{"compound": "Al6P5N", "space_group": "P31m", "system": "neutral Al-site vacancy (site 1 of 3), 36-atom supercell, referenced to the pure elements", "method": "SevenNet-0+D3(BJ) (machine-learned potential)", "formation enthalpy [eV]": 2.8}
{"compound": "Ga3Al3As5Sb", "space_group": "P3m1", "system": "neutral Al interstitial, 36-atom cell, from the pure elements", "method": "DFT-PBE", "remark": "doubtful", "formation enthalpy [eV]": 2.2}
{"compound": "Ti2SeS", "space_group": "Imm2", "system": "neutral H interstitial, 32-atom cell, from the pure elements", "method": "DFT-r2SCAN", "formation enthalpy [eV]": -0.1}
{"compound": "TiNbRu4Al2", "space_group": "R-3m", "system": "neutral Ti vacancy, 32-atom cell, from the pure elements", "method": "DFT-r2SCAN", "formation enthalpy [eV]": 5.4}
{"compound": "HgZnSSe", "space_group": "R3m", "system": "neutral Hg vacancy, 28-atom cell, from the pure elements", "method": "DFT-PBEsol", "formation enthalpy [eV]": 1.2}
{"compound": "PtSeTe", "space_group": "P3m1", "system": "neutral Se-site vacancy, 27-atom supercell, referenced to the pure elements", "method": "PET-OMat-S (machine-learned potential)", "formation enthalpy [eV]": 1.6}
{"compound": "AlB2-type manganese diboride", "system": "neutral Mn-site vacancy, 24-atom cell, B-rich growth conditions", "method": "DFT-PBE", "formation enthalpy [eV]": 0.5}
{"compound": "TaNbC", "space_group": "P3m1", "system": "neutral Ta-site vacancy, 27-atom supercell, referenced to the pure elements", "method": "PET-MAD-S 1.6 (machine-learned potential)", "formation enthalpy [eV]": 4.7}
{"compound": "maldonite (Au2Bi)", "system": "neutral Au-site vacancy, 24-atom cell, Au-rich growth conditions", "method": "DFT-r2SCAN", "formation enthalpy [eV]": 0.6}
{"compound": "W2GeSi3", "space_group": "Amm2", "system": "neutral W-site vacancy (next to 2 Ge and 8 Si), 36-atom supercell, referenced to the pure elements", "method": "r2SCAN+D3(BJ)", "remark": "doubtful: it includes the strain energy of another functional's geometry", "formation enthalpy [eV]": 3.2}
{"compound": "Pt3PdGeSi3", "space_group": "Pm", "system": "neutral Ge-site vacancy, 32-atom supercell, referenced to the pure elements", "method": "DFT-PBEsol", "formation enthalpy [eV]": 0.9}
{"compound": "Na3Cl2Br", "space_group": "P-6m2", "system": "neutral Cl-on-Br antisite, 24-atom supercell, referenced to the pure elements", "method": "DFT-PBEsol", "formation enthalpy [eV]": -0.4}
{"compound": "NiSbSe", "space_group": "P213", "system": "neutral Se-on-Ni antisite, 24-atom cell, from the pure elements", "method": "PET-OMat-S (machine-learned potential)", "formation enthalpy [eV]": 1.7}
{"compound": "Ta3NbC3Si", "space_group": "Immm", "system": "neutral C vacancy (next to 2 Nb and 4 Ta), 32-atom cell, from the pure elements", "method": "MACE-MPA-0 (machine-learned potential)", "formation enthalpy [eV]": 0.8}
{"compound": "GeSb2Se2Te2", "space_group": "R3m", "system": "neutral Sb-site vacancy (next to 6 Se), 28-atom supercell, referenced to the pure elements", "method": "optB88-vdW", "formation enthalpy [eV]": 1.4}
{"compound": "ScInN2", "space_group": "P3m1", "system": "neutral Sc-on-In antisite (site 1 of 3), 36-atom supercell, referenced to the pure elements", "method": "DFT (LDA)", "remark": "doubtful: it includes the strain energy of another functional's geometry", "formation enthalpy [eV]": -4.4}
{"compound": "tin nitride (Sn3N4)", "space_group": "P31c", "system": "neutral Sn-site vacancy (site 2 of 2), 28-atom cell, N-rich growth conditions", "method": "DFT-PBE", "remark": "doubtful: it includes the strain energy of another functional's geometry", "formation enthalpy [eV]": 8.7}
{"compound": "Hf3ZrO8", "space_group": "I-42m", "system": "neutral interstitial H, 24-atom supercell, referenced to the pure elements", "method": "DFT-PBE", "formation enthalpy [eV]": 2.9}
{"compound": "willemite-II silicon nitride", "space_group": "I-43d", "system": "neutral interstitial Li, 28-atom cell, N-rich growth conditions", "method": "RPBE", "remark": "doubtful: it includes the strain energy of another functional's geometry", "formation enthalpy [eV]": 4.7}
{"compound": "Ge2N2O", "space_group": "Cmc21", "system": "neutral O interstitial, 30-atom cell, from the pure elements", "method": "DFT-PBE", "formation enthalpy [eV]": 1.0}
{"compound": "CoNi3", "space_group": "I4/mmm", "system": "neutral Co-on-Ni antisite (site 1 of 2), 32-atom cell, Ni-rich", "method": "DFT-PBEsol", "formation enthalpy [eV]": 0.0}
{"compound": "3C-gallium phosphide", "system": "neutral Ga-site vacancy, 32-atom cell, P-rich growth conditions", "method": "PBE+D3", "formation enthalpy [eV]": 3.5}
{"compound": "zirconium germanate (ZrGeO4)", "space_group": "I41/a", "system": "neutral Zr-site vacancy, 24-atom supercell, referenced to the pure elements", "method": "DFT-PBE", "remark": "doubtful: it includes the strain energy of another functional's geometry", "formation enthalpy [eV]": 16.6}
{"compound": "In4AlP5", "space_group": "Cm", "system": "neutral P-site vacancy (site 2 of 5), 30-atom supercell, referenced to the pure elements", "method": "SevenNet-l3i5 (machine-learned potential)", "formation enthalpy [eV]": 2.0}
{"compound": "In3GaAl2N6", "space_group": "P3m1", "system": "neutral In-site vacancy (site 3 of 3), 36-atom supercell, referenced to the pure elements", "method": "DFT-PBEsol", "formation enthalpy [eV]": 6.1}
{"compound": "CuZn2InSe4", "space_group": "I-42m", "system": "neutral In vacancy, 32-atom cell, from the pure elements", "method": "MACE-MPA-0 (machine-learned potential)", "formation enthalpy [eV]": 2.7}
{"compound": "TiRuIrAl", "space_group": "Cmm2", "system": "neutral Ir-on-Ti antisite, referenced to the elemental phases, 32 atoms per supercell, biaxial ε_∥ = +3.6% in (110)", "method": "DFT-r2SCAN", "remark": "doubtful: it includes the strain energy of another functional's geometry", "formation enthalpy [eV]": 2.5}
{"compound": "GaAl5As6", "space_group": "P3m1", "system": "neutral H interstitial, 36-atom cell, from the pure elements", "method": "DFT-PBE", "remark": "doubtful: it includes the strain energy of another functional's geometry", "formation enthalpy [eV]": 1.5}
{"compound": "Sc3InN4", "space_group": "P4/mmm", "system": "neutral Sc-site vacancy (site 2 of 2), 32-atom supercell, referenced to the pure elements", "method": "vdW-DF", "remark": "doubtful: it includes the strain energy of another functional's geometry", "formation enthalpy [eV]": 9.0}
{"compound": "TiWAl6", "space_group": "P4/mmm", "system": "neutral Ti-site vacancy, 32-atom supercell, referenced to the pure elements", "method": "revTPSS", "remark": "doubtful: it includes the strain energy of another functional's geometry", "formation enthalpy [eV]": 3.1}
{"compound": "TiWCP", "space_group": "P-6m2", "system": "neutral C-site vacancy, 32-atom supercell, referenced to the pure elements", "method": "DFT-PBEsol", "remark": "doubtful: it includes the strain energy of another functional's geometry", "formation enthalpy [eV]": 1.4}
{"compound": "CsMnSb", "space_group": "P4/nmm", "system": "neutral interstitial Mn, 24-atom supercell, referenced to the pure elements", "method": "MACE-MPA-0 (machine-learned potential)", "formation enthalpy [eV]": 1.4}